{"compound": "Si-O bond-breaking step in wet etching of low-k SiCOH (modeled by the Si(CH3)(OH)2-OSiH3 cluster) by aqueous HF2⁻", "system": "3 further explicit waters, etchant at 1 mol/L, associative path", "method": "B3LYP-D4/C-PCM", "remark": "this method missed its lab check", "ΔG at 25 °C from the lower to the upper of the two points defining the ωB97M-V barrier [kJ mol⁻¹]": 66.4}
{"compound": "the aqueous cleavage of the Ti-O bond of Ti(OH)3-OSi(OH)3 (a cluster model of a silicate of Ti) by HF with H3O⁺", "system": "3 further explicit waters, etchant at 1 mol/L, its parts already together, a path on which the metal first binds the new group", "method": "B3LYP-D4/C-PCM", "remark": "this method missed its lab check; the metal has fewer neighbors than in many solids, so may react far more easily than its film; the metal may hold too few waters; ωB97M-V's barriers on metals are below measured ones; forms with a further bridge, which can be much lower, were left out", "ΔG at 25 °C from the lower to the upper of the two points defining the ωB97M-V barrier [kJ mol⁻¹]": 42.2}
{"compound": "bond-cleaving attack of water, assisted by H3PO4, on the Si–N bond of the SiON cluster model Si(OSiH3)(NH2)2-NHSiH3 in the aqueous phase", "system": "3 further explicit waters, etchant at 1 mol/L, associative path", "method": "B3LYP-D4/C-PCM", "remark": "this method missed its lab check; probably overstates the barrier, as another protonated group would leave first; ωB97M-V's Si-N barriers are far below those from measured etch rates", "ΔG at 25 °C from the lower to the upper of the two points defining the ωB97M-V barrier [kJ mol⁻¹]": 69.3}
{"compound": "H3PO4 pathway for Si–N cleavage of the SiO_xN_y model cluster Si(NHSiH3)(OSiH3)(OH)-NHSiH3 in water", "system": "3 further explicit waters, etchant at 1 mol/L, associative path", "method": "B3LYP-D4/C-PCM", "remark": "this method missed its lab check; ωB97M-V's Si-N barriers are far below those from measured etch rates", "ΔG at 25 °C from the lower to the upper of the two points defining the ωB97M-V barrier [kJ mol⁻¹]": 44.6}
{"compound": "Si-C bond-breaking step in wet etching of low-k SiCOH (modeled by the Si(OH)F2-CH3 cluster) by aqueous OH⁻", "system": "3 further explicit waters, etchant at 1 mol/L, associative path", "method": "B3LYP-D4/C-PCM", "remark": "this method missed its lab check", "ΔG at 25 °C from the lower to the upper of the two points defining the ωB97M-V barrier [kJ mol⁻¹]": 157.3}
{"compound": "the aqueous cleavage of the Si-N bond of Si(NH2)3-NHSiH3 (a cluster model of silicon nitride) by HO2⁻ (keeping its O-O bond)", "system": "3 further explicit waters, etchant at 1 mol/L, associative path", "method": "B3LYP-D4/C-PCM", "remark": "this method missed its lab check; ωB97M-V's Si-N barriers are far below those from measured etch rates", "ΔG at 25 °C from the lower to the upper of the two points defining the ωB97M-V barrier [kJ mol⁻¹]": 70.9}
{"compound": "NH3-assisted hydrolysis of the Si–C bond in Si(OSiH3)3-CH3 (a low-k organosilicate cluster model) in aqueous solution", "system": "3 further explicit waters, etchant at 1 mol/L, associative path", "method": "B3LYP-D4/C-PCM", "remark": "this method missed its lab check", "ΔG at 25 °C from the lower to the upper of the two points defining the ωB97M-V barrier [kJ mol⁻¹]": 190.1}
{"compound": "the aqueous cleavage of the Si-F bond of Si(SiH3)3-F (a cluster model of silicon after a halogen's etch) by acid hydrolysis with H3O⁺", "system": "no further explicit waters, etchant at 1 mol/L, direct path with no adduct", "method": "B3LYP-D4/C-PCM", "remark": "this method missed its lab check; with so few waters the separated reactants lie too high, so the etchant seems too reactive", "ΔG at 25 °C from the lower to the upper of the two points defining the ωB97M-V barrier [kJ mol⁻¹]": 165.5}
{"compound": "Ge–H bond oxidation in GeH(GeH3)2-H (Ge cluster model) by aqueous HO2⁻", "system": "6 further explicit waters, etchant at 1 mol/L, one-step oxidation", "method": "B3LYP-D4/C-PCM", "remark": "this method missed its lab check; ωB97M-V's barriers for Ge and SiGe are far above those from measured etch rates", "ΔG at 25 °C from the lower to the upper of the two points defining the ωB97M-V barrier [kJ mol⁻¹]": 106.5}
{"compound": "H3PO4-aided aqueous reaction of water with the SiGe model cluster Si(GeH3)(OH)2-GeH3 that breaks the Si–Ge bond", "system": "3 further explicit waters, etchant at 1 mol/L, associative path", "method": "B3LYP-D4/C-PCM", "remark": "this method missed its lab check; ωB97M-V's barriers for Ge and SiGe are far above those from measured etch rates", "ΔG at 25 °C from the lower to the upper of the two points defining the ωB97M-V barrier [kJ mol⁻¹]": 87.5}
{"compound": "oxidative attack of CH3C(O)OOH on the Ge–H bond of the SiGe model cluster Ge(SiH3)2(OH)-H in aqueous solution", "system": "3 further explicit waters, etchant at 1 mol/L, one-step oxidation", "method": "B3LYP-D4/C-PCM", "remark": "this method missed its lab check; B3LYP-D4 and ωB97M-V disagree, so the saddle may be misplaced; ωB97M-V's barriers for Ge and SiGe are far above those from measured etch rates", "ΔG at 25 °C from the lower to the upper of the two points defining the ωB97M-V barrier [kJ mol⁻¹]": 81.3}
{"compound": "aqueous cleavage of the Si-O bond of Si(OSi(OH)3)(OH)2-OSi(OH)3 (a cluster model of SiO2) by water", "system": "3 further explicit waters, in pure water, associative path", "method": "B3LYP-D4/C-PCM", "remark": "this method missed its lab check", "ΔG at 25 °C from the lower to the upper of the two points defining the ωB97M-V barrier [kJ mol⁻¹]": 95.4}
{"compound": "H2O2-induced oxidation in water of the Ge–Si linkage in a GeH3–SiH3 cluster representing SiGe", "system": "3 further explicit waters, etchant at 1 mol/L, multistep oxidation", "method": "B3LYP-D4/C-PCM", "remark": "this method missed its lab check; ωB97M-V's barriers for Ge and SiGe are far above those from measured etch rates", "ΔG at 25 °C from the lower to the upper of the two points defining the ωB97M-V barrier [kJ mol⁻¹]": 130.0}
{"compound": "HOCl-induced oxidation in water of the Ge–Si linkage in a Ge(SiH3)(OH)2–SiH3 cluster representing SiGe", "system": "3 further explicit waters, etchant at 1 mol/L, multistep oxidation", "method": "B3LYP-D4/C-PCM", "remark": "this method missed its lab check; ωB97M-V's barriers for Ge and SiGe are far above those from measured etch rates", "ΔG at 25 °C from the lower to the upper of the two points defining the ωB97M-V barrier [kJ mol⁻¹]": 53.0}
{"compound": "H2SO4-aided aqueous reaction of water with the SiO2 model cluster Si(OH)2F-OSiH3 that breaks the Si–O bond", "system": "3 further explicit waters, etchant at 1 mol/L, its parts already together, associative path", "method": "B3LYP-D4/C-PCM", "remark": "this method missed its lab check", "ΔG at 25 °C from the lower to the upper of the two points defining the ωB97M-V barrier [kJ mol⁻¹]": 63.0}
{"compound": "wet-chemical oxidation of the Ge-Ge bond in a Ge(GeH3)F2-GeH3 cluster representing germanium by aqueous HO2⁻", "system": "3 further explicit waters, etchant at 1 mol/L, multistep oxidation", "method": "B3LYP-D4/C-PCM", "remark": "this method missed its lab check; ωB97M-V's barriers for Ge and SiGe are far above those from measured etch rates", "ΔG at 25 °C from the lower to the upper of the two points defining the ωB97M-V barrier [kJ mol⁻¹]": 66.7}
{"compound": "reaction in which peracetic acid oxidizes the Ge–Si bond of the SiGe model cluster Ge(SiH3)2(OH)–SiH3 in water", "system": "3 further explicit waters, etchant at 1 mol/L, multistep oxidation", "method": "B3LYP-D4/C-PCM", "remark": "this method missed its lab check; the vibrations don't confirm a saddle; ωB97M-V's barriers for Ge and SiGe are far above those from measured etch rates", "ΔG at 25 °C from the lower to the upper of the two points defining the ωB97M-V barrier [kJ mol⁻¹]": 65.1}
{"compound": "breaking of the Si-O bond in Si(OH)3-OH with H2F3⁻ as the aqueous etching species", "system": "3 further explicit waters, etchant at 1 mol/L, associative path", "method": "B3LYP-D4/C-PCM", "remark": "this method missed its lab check", "ΔG at 25 °C from the lower to the upper of the two points defining the ωB97M-V barrier [kJ mol⁻¹]": 54.6}
{"compound": "HCl-induced Sn–O bond scission in Sn(OH)3-OSi(OH)3 (a cluster representing tin silicate) in water", "system": "3 further explicit waters, etchant at 1 mol/L, its parts already together, a path on which the metal first binds the new group", "method": "B3LYP-D4/C-PCM", "remark": "this method missed its lab check; the metal has fewer neighbors than in many solids, so may react far more easily than its film; the metal may hold too few waters; ωB97M-V's barriers on metals are below measured ones; forms with a further bridge, which can be much lower, were left out", "ΔG at 25 °C from the lower to the upper of the two points defining the ωB97M-V barrier [kJ mol⁻¹]": 45.0}
{"compound": "the aqueous oxidation of the Si-Si bond of Si(OH)3-SiH3 (a cluster model of silicon) by HO2⁻", "system": "2 further explicit waters, etchant at 1 mol/L, multistep oxidation", "method": "B3LYP-D4/C-PCM", "remark": "this method missed its lab check", "ΔG at 25 °C from the lower to the upper of the two points defining the ωB97M-V barrier [kJ mol⁻¹]": 35.9}
{"compound": "wet-etch step in which aqueous F⁻ together with NH4⁺ breaks the Si-O bond of Si(OH)2F-OSiH3 (cluster model for SiO2)", "system": "3 further explicit waters, etchant at 1 mol/L, its parts already together, associative path", "method": "B3LYP-D4/C-PCM", "remark": "this method missed its lab check", "ΔG at 25 °C from the lower to the upper of the two points defining the ωB97M-V barrier [kJ mol⁻¹]": 67.2}
{"compound": "silicon nitride wet-etch step in which water, aided by H3PO4, cleaves the Si-N bond of the model cluster Si(NHSiH3)F2-NHSiH3 in aqueous solution", "system": "3 further explicit waters, etchant at 1 mol/L, associative path", "method": "B3LYP-D4/C-PCM", "remark": "this method missed its lab check; ωB97M-V's Si-N barriers are far below those from measured etch rates", "ΔG at 25 °C from the lower to the upper of the two points defining the ωB97M-V barrier [kJ mol⁻¹]": 62.8}
{"compound": "cleavage of the Si–N bond of the silicon nitride cluster model Si(NH2)2F-NHSiH3 by H3PO4 in aqueous solution", "system": "3 further explicit waters, etchant at 1 mol/L, associative path", "method": "B3LYP-D4/C-PCM", "remark": "this method missed its lab check; probably overstates the barrier, as another protonated group would leave first; ωB97M-V's Si-N barriers are far below those from measured etch rates", "ΔG at 25 °C from the lower to the upper of the two points defining the ωB97M-V barrier [kJ mol⁻¹]": 25.0}
{"compound": "the aqueous cleavage of the Ge-Si bond of Ge(OSiH3)(SiH3)2-SiH3 (a cluster model of SiGe under its native oxide) by OH⁻", "system": "3 further explicit waters, etchant at 1 mol/L, associative path", "method": "B3LYP-D4/C-PCM", "remark": "this method missed its lab check; rough, as its top isn't a saddle; ωB97M-V's barriers for Ge and SiGe are far above those from measured etch rates", "ΔG at 25 °C from the lower to the upper of the two points defining the ωB97M-V barrier [kJ mol⁻¹]": 115.8}
{"compound": "splitting by HF, with water as the solvent, of the Si–O bond in the Si(SiH3)3-OH cluster used to model silicon", "system": "3 further explicit waters, etchant at 1 mol/L, associative path", "method": "B3LYP-D4/C-PCM", "remark": "this method missed its lab check", "ΔG at 25 °C from the lower to the upper of the two points defining the ωB97M-V barrier [kJ mol⁻¹]": 76.2}
{"compound": "aqueous cleavage of the Hf-O bond of Hf(OH)3-OAl(OH)2(H2O) (a cluster model of doped or mixed HfO2) by F⁻", "system": "3 further explicit waters, etchant at 1 mol/L, a path on which the metal first binds the new group", "method": "B3LYP-D4/C-PCM", "remark": "this method missed its lab check; the metal has fewer neighbors than in many solids, so may react far more easily than its film; the metal may hold too few waters; ωB97M-V's barriers on metals are below measured ones; forms with a further bridge, which can be much lower, were left out", "ΔG at 25 °C from the lower to the upper of the two points defining the ωB97M-V barrier [kJ mol⁻¹]": 44.9}
{"compound": "aqueous cleavage of the Si-N bond of SiF3-NHSiH3 (a cluster model of silicon nitride) by NH2OH (by its O)", "system": "3 further explicit waters, etchant at 1 mol/L, associative path", "method": "B3LYP-D4/C-PCM", "remark": "this method missed its lab check; another path, with a much lower barrier, may be taken instead; ωB97M-V's Si-N barriers are far below those from measured etch rates", "ΔG at 25 °C from the lower to the upper of the two points defining the ωB97M-V barrier [kJ mol⁻¹]": 40.8}
{"compound": "Ge-O bond breaking by H2SO4(aq) in GeO2 modeled as a Ge(OH)3-OGe(OH)3 cluster", "system": "3 further explicit waters, etchant at 1 mol/L, its parts already together, associative path", "method": "B3LYP-D4/C-PCM", "remark": "this method missed its lab check", "ΔG at 25 °C from the lower to the upper of the two points defining the ωB97M-V barrier [kJ mol⁻¹]": 20.2}
{"compound": "oxidation of the Ge–H bond in the SiGe cluster model Ge(SiH3)F2–H by HO2⁻ in water", "system": "3 further explicit waters, etchant at 1 mol/L, multistep oxidation", "method": "B3LYP-D4/C-PCM", "remark": "this method missed its lab check; ωB97M-V's barriers for Ge and SiGe are far above those from measured etch rates", "ΔG at 25 °C from the lower to the upper of the two points defining the ωB97M-V barrier [kJ mol⁻¹]": 102.7}
{"compound": "aqueous reaction of OH⁻ with [B(OH)3-OSiH3]⁻ (a cluster representing borosilicate glass) that breaks the B–O bond", "system": "3 further explicit waters, etchant at 1 mol/L, dissociative path", "method": "B3LYP-D4/C-PCM", "remark": "this method missed its lab check; continuum solvation is poor at so high a charge", "ΔG at 25 °C from the lower to the upper of the two points defining the ωB97M-V barrier [kJ mol⁻¹]": 51.0}
{"compound": "reaction in which HCl cleaves the Zr–N bond of Zr(OH)3-NH2, a model fragment of an oxidised zirconium nitride surface, in an aqueous medium", "system": "3 further explicit waters, etchant at 1 mol/L, its parts already together, a path on which the metal first binds the new group", "method": "B3LYP-D4/C-PCM", "remark": "this method missed its lab check; the metal has fewer neighbors than in many solids, so may react far more easily than its film; the metal may hold too few waters; ωB97M-V's barriers on metals are below measured ones", "ΔG at 25 °C from the lower to the upper of the two points defining the ωB97M-V barrier [kJ mol⁻¹]": 58.1}
{"compound": "the aqueous cleavage of the Si-Si bond of SiH2(OH)-Si(OH)3 (a cluster model of silicon) by HF2⁻", "system": "3 further explicit waters, etchant at 1 mol/L, associative path", "method": "B3LYP-D4/C-PCM", "remark": "this method missed its lab check; B3LYP-D4 and ωB97M-V disagree, so the saddle may be misplaced", "ΔG at 25 °C from the lower to the upper of the two points defining the ωB97M-V barrier [kJ mol⁻¹]": 103.2}